Relaxed structures from a DFT study of Ta(NMe2)5 adsorbed on bare Cu(100)

They can include metastable forms and reference structures, such as a clean host or a free molecule. Learned potentials proposed many of the starting structures, and made any amorphous part.

A slab (C10Cu64H30N5Ta), relaxed in r2SCAN+rVV10 with the first 32 atoms held:
110
Lattice="10.07 0 0 0 10.07 0 0 0 29" pbc="T T F"
Cu 1.259 1.259 5
Cu 3.776 1.259 5
Cu 6.294 1.259 5
Cu 8.811 1.259 5
Cu 1.259 3.776 5
Cu 3.776 3.776 5
Cu 6.294 3.776 5
Cu 8.811 3.776 5
Cu 1.259 6.294 5
Cu 3.776 6.294 5
Cu 6.294 6.294 5
Cu 8.811 6.294 5
Cu 1.259 8.811 5
Cu 3.776 8.811 5
Cu 6.294 8.811 5
Cu 8.811 8.811 5
Cu 0 0 6.78
Cu 2.518 0 6.78
Cu 5.035 0 6.78
Cu 7.553 0 6.78
Cu 0 2.518 6.78
Cu 2.518 2.518 6.78
Cu 5.035 2.518 6.78
Cu 7.553 2.518 6.78
Cu 0 5.035 6.78
Cu 2.518 5.035 6.78
Cu 5.035 5.035 6.78
Cu 7.553 5.035 6.78
Cu 0 7.553 6.78
Cu 2.518 7.553 6.78
Cu 5.035 7.553 6.78
Cu 7.553 7.553 6.78
Cu 1.261 1.266 8.575
Cu 3.775 1.261 8.583
Cu 6.294 1.258 8.576
Cu 8.807 1.258 8.574
Cu 1.263 3.778 8.575
Cu 3.775 3.772 8.58
Cu 6.291 3.78 8.571
Cu 8.809 3.779 8.572
Cu 1.255 6.293 8.575
Cu 3.78 6.291 8.572
Cu 6.297 6.291 8.57
Cu 8.813 6.298 8.58
Cu 1.257 8.805 8.575
Cu 3.781 8.813 8.575
Cu 6.294 8.813 8.577
Cu 8.813 8.809 8.583
Cu 0.011 0.009 10.3
Cu 5.038 0.005 10.318
Cu 2.512 2.519 10.33
Cu 5.044 2.52 10.312
Cu 7.547 2.526 10.306
Cu 10.061 2.523 10.302
Cu 2.519 5.044 10.31
Cu 5.036 5.034 10.314
Cu 7.552 5.037 10.314
Cu 10.069 5.027 10.31
Cu 2.527 7.547 10.302
Cu 5.042 7.544 10.305
Cu 0.006 7.551 10.329
Cu 7.544 7.552 10.313
Cu 2.506 10.062 10.3
Cu 7.55 10.067 10.318
H 2.237 2.874 12.38
H 0.319 7.231 12.378
H 9.393 1.405 12.718
H 3.274 8.697 12.702
H 4.509 9.965 12.742
H 8.14 0.156 12.773
H 3.366 1.71 13.118
H 9.279 8.401 13.134
C 8.686 0.906 13.385
C 2.622 2.467 13.35
H 0.226 3.456 13.421
H 2.354 6.654 13.373
C 10.023 7.641 13.354
C 3.979 9.208 13.361
H 7.929 1.643 13.7
H 4.751 8.485 13.671
H 3.115 3.324 13.835
H 9.535 6.787 13.849
N 1.537 1.947 14.144
N 1.055 8.158 14.128
C 2.003 7.072 14.332
C 0.592 3.03 14.371
N 9.362 0.3 14.502
N 3.305 9.806 14.482
Ta 1.299 0.014 14.784
H 4.831 1.182 14.787
H 7.822 8.941 14.814
H 9.803 2.695 14.949
H 1.086 3.849 14.913
H 1.517 6.249 14.874
H 2.871 7.402 14.899
C 4.271 0.41 15.336
C 8.395 9.706 15.361
H 5.012 9.763 15.72
H 7.665 0.361 15.752
H 3.779 0.888 16.183
H 8.889 9.22 16.204
N 1.307 0.002 16.752
H 0.598 1.968 16.943
H 2.02 8.103 16.907
C 1.729 8.937 17.546
C 0.898 1.126 17.567
H 0.049 0.857 18.211
H 1.718 1.46 18.219
H 0.919 8.594 18.205
H 2.587 9.197 18.18

A slab (C10Cu64H30N5Ta), relaxed in r2SCAN+rVV10 with the first 32 atoms held:
110
Lattice="10.07 0 0 0 10.07 0 0 0 29" pbc="T T F"
Cu 1.259 1.259 5
Cu 3.776 1.259 5
Cu 6.294 1.259 5
Cu 8.811 1.259 5
Cu 1.259 3.776 5
Cu 3.776 3.776 5
Cu 6.294 3.776 5
Cu 8.811 3.776 5
Cu 1.259 6.294 5
Cu 3.776 6.294 5
Cu 6.294 6.294 5
Cu 8.811 6.294 5
Cu 1.259 8.811 5
Cu 3.776 8.811 5
Cu 6.294 8.811 5
Cu 8.811 8.811 5
Cu 0 0 6.78
Cu 2.518 0 6.78
Cu 5.035 0 6.78
Cu 7.553 0 6.78
Cu 0 2.518 6.78
Cu 2.518 2.518 6.78
Cu 5.035 2.518 6.78
Cu 7.553 2.518 6.78
Cu 0 5.035 6.78
Cu 2.518 5.035 6.78
Cu 5.035 5.035 6.78
Cu 7.553 5.035 6.78
Cu 0 7.553 6.78
Cu 2.518 7.553 6.78
Cu 5.035 7.553 6.78
Cu 7.553 7.553 6.78
Cu 1.258 1.262 8.583
Cu 3.777 1.258 8.576
Cu 6.289 1.258 8.574
Cu 8.814 1.266 8.575
Cu 1.257 3.773 8.58
Cu 3.773 3.78 8.571
Cu 6.291 3.78 8.572
Cu 8.815 3.778 8.575
Cu 1.262 6.291 8.571
Cu 3.78 6.291 8.571
Cu 6.296 6.298 8.58
Cu 8.807 6.293 8.575
Cu 1.263 8.813 8.575
Cu 3.776 8.813 8.577
Cu 6.295 8.809 8.583
Cu 8.809 8.805 8.575
Cu 2.521 0.005 10.318
Cu 7.564 0.009 10.3
Cu 2.526 2.519 10.312
Cu 5.029 2.527 10.305
Cu 7.544 2.523 10.302
Cu 10.064 2.519 10.33
Cu 0.002 5.044 10.31
Cu 2.518 5.034 10.314
Cu 5.035 5.037 10.314
Cu 7.551 5.027 10.31
Cu 0.009 7.547 10.302
Cu 2.523 7.544 10.305
Cu 5.026 7.552 10.312
Cu 7.558 7.551 10.329
Cu 5.033 10.067 10.318
Cu 10.059 10.062 10.3
H 9.773 2.887 12.379
H 7.833 7.248 12.377
H 6.838 1.436 12.712
H 0.712 8.714 12.707
H 5.593 0.178 12.751
H 1.957 9.972 12.755
H 0.821 1.719 13.125
H 6.721 8.42 13.127
C 6.13 0.929 13.372
C 0.079 2.479 13.352
H 7.754 3.475 13.403
H 9.862 6.669 13.381
C 7.463 7.659 13.351
C 1.419 9.218 13.37
H 5.366 1.659 13.687
H 2.183 8.488 13.682
H 0.571 3.334 13.841
H 6.972 6.806 13.844
N 9.055 1.963 14.138
N 8.562 8.175 14.13
C 9.507 7.088 14.339
C 8.113 3.05 14.356
N 6.802 0.321 14.49
N 0.744 9.819 14.49
Ta 8.807 0.032 14.782
H 2.275 1.188 14.802
H 5.265 8.957 14.792
H 7.249 2.719 14.93
H 8.605 3.869 14.9
H 9.018 6.265 14.879
H 0.303 7.418 14.91
C 1.71 0.416 15.348
C 5.832 9.723 15.343
H 5.099 0.374 15.731
H 2.447 9.765 15.732
H 1.217 0.895 16.195
H 6.324 9.237 16.187
N 8.805 0.021 16.75
H 8.113 1.995 16.935
H 9.494 8.115 16.909
C 9.203 8.95 17.546
C 8.398 1.149 17.561
H 7.539 0.888 18.195
H 9.213 1.473 18.223
H 8.381 8.614 18.194
H 10.055 9.2 18.194

A slab (C10Cu64H30N5Ta), relaxed in r2SCAN+rVV10 with the first 32 atoms held:
110
Lattice="10.07 0 0 0 10.07 0 0 0 29" pbc="T T F"
Cu 1.259 1.259 5
Cu 3.776 1.259 5
Cu 6.294 1.259 5
Cu 8.811 1.259 5
Cu 1.259 3.776 5
Cu 3.776 3.776 5
Cu 6.294 3.776 5
Cu 8.811 3.776 5
Cu 1.259 6.294 5
Cu 3.776 6.294 5
Cu 6.294 6.294 5
Cu 8.811 6.294 5
Cu 1.259 8.811 5
Cu 3.776 8.811 5
Cu 6.294 8.811 5
Cu 8.811 8.811 5
Cu 0 0 6.78
Cu 2.518 0 6.78
Cu 5.035 0 6.78
Cu 7.553 0 6.78
Cu 0 2.518 6.78
Cu 2.518 2.518 6.78
Cu 5.035 2.518 6.78
Cu 7.553 2.518 6.78
Cu 0 5.035 6.78
Cu 2.518 5.035 6.78
Cu 5.035 5.035 6.78
Cu 7.553 5.035 6.78
Cu 0 7.553 6.78
Cu 2.518 7.553 6.78
Cu 5.035 7.553 6.78
Cu 7.553 7.553 6.78
Cu 1.257 1.258 8.574
Cu 3.778 1.258 8.581
Cu 6.292 1.257 8.581
Cu 8.815 1.262 8.574
Cu 1.256 3.774 8.573
Cu 3.775 3.774 8.575
Cu 6.293 3.774 8.573
Cu 8.812 3.774 8.573
Cu 1.257 6.295 8.573
Cu 3.774 6.291 8.574
Cu 6.298 6.295 8.577
Cu 8.811 6.293 8.576
Cu 1.262 8.814 8.576
Cu 3.78 8.816 8.579
Cu 6.294 8.813 8.583
Cu 8.812 8.813 8.572
Cu 0.003 0.001 10.316
Cu 2.513 0.004 10.32
Cu 5.033 0.001 10.328
Cu 7.567 0.008 10.307
Cu 2.511 2.514 10.31
Cu 5.037 2.522 10.313
Cu 7.553 2.516 10.317
Cu 10.069 2.518 10.317
Cu 2.509 5.03 10.302
Cu 5.035 5.039 10.308
Cu 7.552 5.023 10.302
Cu 10.067 5.034 10.311
Cu 5.032 7.54 10.308
Cu 0.002 7.558 10.301
Cu 2.523 7.558 10.305
Cu 7.558 7.561 10.315
H 5.005 9.95 12.38
H 4.831 3.736 12.509
H 7.964 7.572 12.618
H 7.168 5.987 12.711
H 2.639 7.587 12.672
H 1.792 6.03 12.779
H 6.41 9.096 13.058
H 3.432 4.609 13.154
C 7.708 6.73 13.303
C 5.497 9.617 13.331
H 2.904 9.829 13.339
C 4.342 4.089 13.444
C 2.101 6.921 13.358
H 6.916 3.824 13.521
H 8.675 6.298 13.608
H 1.17 7.429 13.659
H 5.752 0.482 13.855
H 4.072 3.178 14.001
N 4.597 8.793 14.097
N 5.237 4.935 14.202
C 3.372 9.553 14.301
N 6.923 7.169 14.424
C 6.451 4.173 14.458
N 2.925 6.574 14.486
H 8.013 8.98 14.639
H 3.597 0.426 14.82
Ta 4.926 6.878 14.77
H 1.876 4.764 14.854
H 2.647 8.993 14.887
H 6.212 3.273 15.045
H 7.184 4.763 15.006
C 7.685 8.11 15.227
C 2.193 5.683 15.371
H 8.594 7.631 15.621
H 1.28 6.173 15.742
H 7.093 8.474 16.068
H 2.803 5.394 16.227
N 4.951 6.941 16.737
H 3.814 8.702 16.863
H 6.09 5.191 16.966
C 4.295 7.972 17.513
C 5.621 5.966 17.572
H 5.016 8.505 18.149
H 6.4 6.441 18.184
H 3.528 7.54 18.172
H 4.911 5.48 18.256

A slab (C10Cu64H30N5Ta), relaxed in r2SCAN+rVV10 with the first 32 atoms held:
110
Lattice="10.07 0 0 0 10.07 0 0 0 29" pbc="T T F"
Cu 1.259 1.259 5
Cu 3.776 1.259 5
Cu 6.294 1.259 5
Cu 8.811 1.259 5
Cu 1.259 3.776 5
Cu 3.776 3.776 5
Cu 6.294 3.776 5
Cu 8.811 3.776 5
Cu 1.259 6.294 5
Cu 3.776 6.294 5
Cu 6.294 6.294 5
Cu 8.811 6.294 5
Cu 1.259 8.811 5
Cu 3.776 8.811 5
Cu 6.294 8.811 5
Cu 8.811 8.811 5
Cu 0 0 6.78
Cu 2.518 0 6.78
Cu 5.035 0 6.78
Cu 7.553 0 6.78
Cu 0 2.518 6.78
Cu 2.518 2.518 6.78
Cu 5.035 2.518 6.78
Cu 7.553 2.518 6.78
Cu 0 5.035 6.78
Cu 2.518 5.035 6.78
Cu 5.035 5.035 6.78
Cu 7.553 5.035 6.78
Cu 0 7.553 6.78
Cu 2.518 7.553 6.78
Cu 5.035 7.553 6.78
Cu 7.553 7.553 6.78
Cu 1.254 1.257 8.571
Cu 3.773 1.257 8.572
Cu 6.298 1.262 8.578
Cu 8.81 1.263 8.579
Cu 1.258 3.775 8.571
Cu 3.774 3.777 8.575
Cu 6.295 3.77 8.58
Cu 8.809 3.774 8.579
Cu 1.26 6.295 8.57
Cu 3.779 6.296 8.579
Cu 6.293 6.3 8.579
Cu 8.814 6.294 8.575
Cu 1.264 8.813 8.572
Cu 3.778 8.808 8.579
Cu 6.29 8.809 8.578
Cu 8.815 8.813 8.572
Cu 0.001 0.001 10.311
Cu 2.517 -0.001 10.311
Cu 5.037 0.007 10.307
Cu 0.005 2.521 10.318
Cu 2.504 2.512 10.303
Cu 5.026 2.51 10.31
Cu 7.553 2.517 10.332
Cu 0.005 5.033 10.306
Cu 2.513 5.037 10.306
Cu 5.042 5.032 10.305
Cu 7.546 5.038 10.305
Cu 2.513 7.55 10.318
Cu 0.014 7.558 10.303
Cu 5.035 7.553 10.332
Cu 7.562 7.56 10.309
Cu 7.551 10.063 10.307
H 8.004 2.532 12.378
H 4.602 7.531 12.381
H 4.299 2.589 12.699
H 4.014 4.337 12.699
H 8.592 5.726 12.701
H 8.311 7.474 12.707
H 6.387 2.361 13.108
H 6.218 7.7 13.111
C 7.44 2.485 13.346
C 3.997 3.449 13.337
C 8.61 6.611 13.342
C 5.166 7.577 13.349
H 9.678 3.8 13.387
H 2.928 6.261 13.386
H 2.952 3.251 13.626
H 9.655 6.805 13.633
H 7.809 1.571 13.838
H 4.796 8.489 13.843
N 7.692 3.666 14.133
N 4.913 6.394 14.134
C 9.13 3.761 14.344
C 3.475 6.298 14.344
N 4.862 3.61 14.474
N 7.743 6.449 14.477
H 5.107 1.52 14.768
Ta 6.302 5.029 14.78
H 7.499 8.538 14.775
H 9.491 2.869 14.876
H 9.389 4.645 14.924
H 3.216 5.412 14.921
H 3.113 7.189 14.878
C 4.805 2.426 15.315
C 7.8 7.631 15.321
H 3.779 2.256 15.673
H 8.825 7.8 15.681
H 5.462 2.53 16.18
H 7.142 7.526 16.185
N 6.301 5.028 16.747
H 8.278 4.342 16.921
H 4.324 5.713 16.919
C 7.441 4.641 17.552
C 5.16 5.413 17.551
H 7.191 3.797 18.209
H 4.827 4.58 18.187
H 7.773 5.473 18.189
H 5.409 6.256 18.21

A slab (C10Cu64H30N5Ta), relaxed in r2SCAN+rVV10 with the first 32 atoms held:
110
Lattice="10.07 0 0 0 10.07 0 0 0 29" pbc="T T F"
Cu 1.259 1.259 5
Cu 3.776 1.259 5
Cu 6.294 1.259 5
Cu 8.811 1.259 5
Cu 1.259 3.776 5
Cu 3.776 3.776 5
Cu 6.294 3.776 5
Cu 8.811 3.776 5
Cu 1.259 6.294 5
Cu 3.776 6.294 5
Cu 6.294 6.294 5
Cu 8.811 6.294 5
Cu 1.259 8.811 5
Cu 3.776 8.811 5
Cu 6.294 8.811 5
Cu 8.811 8.811 5
Cu 0 0 6.78
Cu 2.518 0 6.78
Cu 5.035 0 6.78
Cu 7.553 0 6.78
Cu 0 2.518 6.78
Cu 2.518 2.518 6.78
Cu 5.035 2.518 6.78
Cu 7.553 2.518 6.78
Cu 0 5.035 6.78
Cu 2.518 5.035 6.78
Cu 5.035 5.035 6.78
Cu 7.553 5.035 6.78
Cu 0 7.553 6.78
Cu 2.518 7.553 6.78
Cu 5.035 7.553 6.78
Cu 7.553 7.553 6.78
Cu 1.26 1.26 8.576
Cu 3.778 1.259 8.57
Cu 6.296 1.26 8.578
Cu 8.81 1.266 8.581
Cu 1.261 3.779 8.573
Cu 3.781 3.779 8.572
Cu 6.295 3.773 8.578
Cu 8.808 3.774 8.579
Cu 1.258 6.298 8.58
Cu 3.771 6.292 8.571
Cu 6.291 6.292 8.571
Cu 8.816 6.297 8.577
Cu 1.257 8.81 8.579
Cu 3.775 8.81 8.571
Cu 6.292 8.812 8.575
Cu 8.813 8.806 8.579
Cu 2.522 -0.001 10.307
Cu 5.03 0.001 10.306
Cu 10.064 0.003 10.304
Cu 0.007 2.528 10.314
Cu 2.531 2.522 10.303
Cu 5.028 2.514 10.316
Cu 7.551 2.518 10.33
Cu 2.519 5.036 10.311
Cu 5.034 5.035 10.31
Cu 7.555 5.043 10.306
Cu 10.068 5.031 10.309
Cu 5.023 7.547 10.302
Cu 7.545 7.545 10.308
Cu 0.001 7.553 10.333
Cu 2.522 7.556 10.318
Cu 7.559 10.065 10.306
H 6.884 2.473 12.35
H 0.412 7.647 12.406
H 0.872 0.787 12.689
H 0.533 2.527 12.662
H 6.409 9.289 12.708
H 6.737 7.55 12.759
H 8.497 2.693 13.076
H 8.864 7.441 13.118
C 0.858 1.684 13.313
C 7.449 2.536 13.315
H 5.258 1.139 13.354
C 9.91 7.597 13.367
C 6.42 8.42 13.371
H 2.034 8.985 13.41
H 1.897 1.917 13.602
H 5.382 8.209 13.678
H 7.055 3.437 13.81
H 0.227 6.702 13.878
N 7.237 1.346 14.101
N 0.047 8.797 14.141
C 5.803 1.204 14.312
N 10.063 1.513 14.448
C 1.479 8.941 14.363
N 7.292 8.637 14.495
H 9.77 3.602 14.701
Ta 8.676 0.045 14.77
H 5.413 2.088 14.836
H 7.62 6.563 14.816
H 5.572 0.315 14.896
H 1.863 8.068 14.91
H 1.706 9.841 14.931
C 0.009 2.712 15.271
C 7.295 7.465 15.356
H 1.024 2.908 15.646
H 6.283 7.263 15.736
H 9.406 2.608 16.123
H 7.963 7.608 16.206
N 8.673 0.086 16.737
H 6.644 0.601 16.892
H 0.63 9.642 16.929
C 7.503 0.398 17.531
C 9.841 9.891 17.552
H 0.032 0.698 18.161
H 7.677 1.283 18.159
H 9.661 9.051 18.237
H 7.245 9.633 18.197

A slab (C10Cu64H30N5Ta), relaxed in rev-vdW-DF2 with the first 32 atoms held:
110
Lattice="10.204 0 0 0 10.204 0 0 0 29.3857" pbc="T T F"
Cu 1.276 1.276 5.067
Cu 3.826 1.276 5.067
Cu 6.378 1.276 5.067
Cu 8.928 1.276 5.067
Cu 1.276 3.826 5.067
Cu 3.826 3.826 5.067
Cu 6.378 3.826 5.067
Cu 8.928 3.826 5.067
Cu 1.276 6.378 5.067
Cu 3.826 6.378 5.067
Cu 6.378 6.378 5.067
Cu 8.928 6.378 5.067
Cu 1.276 8.928 5.067
Cu 3.826 8.928 5.067
Cu 6.378 8.928 5.067
Cu 8.928 8.928 5.067
Cu 0 0 6.87
Cu 2.551 0 6.87
Cu 5.102 0 6.87
Cu 7.653 0 6.87
Cu 0 2.551 6.87
Cu 2.551 2.551 6.87
Cu 5.102 2.551 6.87
Cu 7.653 2.551 6.87
Cu 0 5.102 6.87
Cu 2.551 5.102 6.87
Cu 5.102 5.102 6.87
Cu 7.653 5.102 6.87
Cu 0 7.653 6.87
Cu 2.551 7.653 6.87
Cu 5.102 7.653 6.87
Cu 7.653 7.653 6.87
Cu 1.276 1.278 8.69
Cu 3.827 1.274 8.684
Cu 6.375 1.276 8.683
Cu 8.932 1.282 8.683
Cu 1.275 3.824 8.689
Cu 3.825 3.83 8.681
Cu 6.377 3.83 8.683
Cu 8.933 3.829 8.686
Cu 1.277 6.374 8.683
Cu 3.83 6.375 8.681
Cu 6.38 6.38 8.69
Cu 8.925 6.376 8.686
Cu 1.28 8.929 8.683
Cu 3.828 8.93 8.684
Cu 6.378 8.926 8.69
Cu 8.926 8.922 8.683
Cu 2.555 0 10.449
Cu 5.102 0.001 10.45
Cu 7.662 0.006 10.43
Cu 2.561 2.551 10.443
Cu 5.099 2.558 10.438
Cu 7.651 2.556 10.437
Cu 0 5.109 10.449
Cu 2.552 5.101 10.449
Cu 5.103 5.104 10.449
Cu 7.654 5.096 10.45
Cu 0.004 7.649 10.437
Cu 2.556 7.645 10.437
Cu 5.095 7.654 10.445
Cu 10.197 10.199 10.43
Cu 10.201 2.555 10.461
Cu 7.658 7.65 10.462
H 0.034 2.651 12.641
H 7.714 7.573 12.643
H 5.834 0.529 13.025
H 7.265 1.588 12.968
H 0.495 8.645 12.966
H 1.924 9.705 13.021
H 1.066 1.433 13.447
H 6.693 8.8 13.449
C 6.471 1.216 13.634
C 0.394 2.275 13.64
C 7.363 7.957 13.643
C 1.29 9.017 13.63
H 8.333 3.557 13.761
H 9.632 6.673 13.751
H 5.817 2.07 13.91
H 1.945 8.162 13.904
H 0.975 3.115 14.074
H 6.78 7.121 14.081
N 9.481 1.904 14.481
N 8.486 8.327 14.475
C 8.672 3.098 14.714
C 9.294 7.132 14.705
N 7.029 0.558 14.793
N 0.734 9.672 14.791
Ta 8.984 0.013 15.127
H 2.448 0.698 15.126
H 5.317 9.528 15.123
H 9.278 3.866 15.236
H 8.689 6.365 15.227
H 7.789 2.87 15.323
H 10.178 7.359 15.313
C 5.961 0.059 15.649
C 1.803 10.166 15.649
H 5.299 0.889 15.971
H 2.463 9.333 15.967
H 1.396 0.445 16.548
H 6.369 9.776 16.546
N 8.985 0.011 17.107
H 8.838 2.11 17.284
H 9.132 8.116 17.281
C 8.887 1.214 17.916
C 9.086 9.012 17.914
H 9.994 9.034 18.549
H 7.982 1.191 18.555
H 9.764 1.314 18.585
H 8.212 8.911 18.587

A slab (C10Cu64H30N5Ta), relaxed in vdW-DF2 with the first 32 atoms held:
110
Lattice="10.6168 0 0 0 10.6168 0 0 0 30.5747" pbc="T T F"
Cu 1.327 1.327 5.272
Cu 3.981 1.327 5.272
Cu 6.636 1.327 5.272
Cu 9.289 1.327 5.272
Cu 1.327 3.981 5.272
Cu 3.981 3.981 5.272
Cu 6.636 3.981 5.272
Cu 9.289 3.981 5.272
Cu 1.327 6.636 5.272
Cu 3.981 6.636 5.272
Cu 6.636 6.636 5.272
Cu 9.289 6.636 5.272
Cu 1.327 9.289 5.272
Cu 3.981 9.289 5.272
Cu 6.636 9.289 5.272
Cu 9.289 9.289 5.272
Cu 0 0 7.148
Cu 2.655 0 7.148
Cu 5.308 0 7.148
Cu 7.963 0 7.148
Cu 0 2.655 7.148
Cu 2.655 2.655 7.148
Cu 5.308 2.655 7.148
Cu 7.963 2.655 7.148
Cu 0 5.308 7.148
Cu 2.655 5.308 7.148
Cu 5.308 5.308 7.148
Cu 7.963 5.308 7.148
Cu 0 7.963 7.148
Cu 2.655 7.963 7.148
Cu 5.308 7.963 7.148
Cu 7.963 7.963 7.148
Cu 1.329 1.331 9.036
Cu 3.982 1.327 9.033
Cu 6.63 1.327 9.031
Cu 9.291 1.335 9.028
Cu 1.327 3.981 9.037
Cu 3.979 3.985 9.032
Cu 6.633 3.985 9.031
Cu 9.293 3.985 9.033
Cu 1.33 6.633 9.031
Cu 3.984 6.633 9.032
Cu 6.636 6.637 9.037
Cu 9.287 6.633 9.033
Cu 1.333 9.29 9.032
Cu 3.982 9.29 9.034
Cu 6.634 9.287 9.037
Cu 9.288 9.282 9.028
Cu 7.971 0.004 10.833
Cu 7.958 2.659 10.844
Cu 0.005 7.959 10.845
Cu 10.608 10.614 10.833
Cu 2.657 0.002 10.859
Cu 2.66 2.655 10.856
Cu 5.304 2.661 10.851
Cu 10.612 2.66 10.859
Cu 0 5.317 10.858
Cu 2.655 5.308 10.861
Cu 5.309 5.31 10.862
Cu 7.963 5.301 10.86
Cu 2.659 7.956 10.851
Cu 5.303 7.963 10.857
Cu 7.968 7.958 10.861
Cu 5.307 10.616 10.86
H 10.516 2.782 13.306
H 8.075 7.888 13.323
H 7.475 1.54 13.604
H 0.501 9.128 13.604
H 6.075 0.46 13.691
H 1.899 10.212 13.674
H 0.942 1.587 14.093
H 7.038 9.09 14.108
C 6.699 1.163 14.272
C 0.255 2.404 14.286
C 7.724 8.272 14.302
C 1.28 9.511 14.264
H 8.514 3.591 14.411
H 10.081 7.083 14.422
H 1.94 8.674 14.545
H 6.043 2.003 14.552
H 0.808 3.234 14.75
H 7.171 7.446 14.774
N 9.741 1.979 15.124
N 8.859 8.7 15.134
N 7.29 0.519 15.449
C 8.882 3.162 15.357
C 9.718 7.517 15.368
N 0.695 10.161 15.441
Ta 9.302 0.032 15.768
H 2.386 0.821 15.781
H 5.6 9.864 15.806
H 9.462 3.95 15.86
H 9.14 6.732 15.878
H 8.025 2.911 15.977
H 10.579 7.77 15.982
C 1.77 0.072 16.303
C 6.22 10.615 16.321
H 5.547 0.811 16.631
H 2.447 9.877 16.613
H 1.357 0.537 17.198
H 6.639 10.152 17.215
N 9.309 0.037 17.779
H 9.019 2.129 17.98
H 9.601 8.564 17.988
C 9.135 1.245 18.604
C 9.49 9.451 18.609
H 8.246 1.155 19.245
H 10.385 9.544 19.241
H 10.005 1.398 19.258
H 8.627 9.301 19.272
